## Sr5ZrTi4O15 [R-3m], (01-12) face
r2SCAN+rVV10 results
VBM depth below vacuum: 6.0 eV

## Sr2CdP2 [Cmc2_1], (130) face
r2SCAN+rVV10 results
VBM depth below vacuum: 3.4 eV